Formula  Symmetry  Functional  V/N [Å^3/atom]
Nb4V2C3  P31m  r2SCAN+rVV10  13.0
Ca2YAgSe4  No. 10  HSE  25.2
SrAlO3  Pm-3m  PBEsol+D3(BJ)  10.7
BaLa2Zn3  No. 123  r²SCAN  28.6
Cs2BaCd2S4  No. 12  GGA-PBEsol  31.1
Ca3Ag6Sn5Si  Fmm2  PET-MAD-S 1.6 (machine-learned potential)  23.6
Y6Zn5Al  No. 65  r²SCAN  22.8
Mg4ZnSTe2Se2  No. 1  SevenNet-l3i5 (machine-learned potential)  28.1
Ag3AuSb4Te4  Cm  GGA-PBEsol  26.5
PdGeS2Te  No. 12  r2SCAN+rVV10  24.2
Sr2In3GaS8  No. 16  GGA-PBEsol  24.7
CaGe2As2  No. 166  rVV10  23.9
NbCrW2Os12  P3m1  r²SCAN  14.4
AgAuSb2Te2  No. 8  HSEsol+SOC  27.0
BeCu2Cl4  No. 121  PBEsol+U  19.6
Ti2Se3  No. 167  PET-OMAD-S (machine-learned potential)  19.7